Simulation summary

At the LDA level, FeAlNAs in P3m1 (remark: not the ground state) shows a net magnetic moment of 0.88 μB/atom.